* Sr₂LaTaO₆ (C2/m, No. 12): DFT-r2SCAN mean distance from Sr to its 5 nearest neighbours 2.566 Å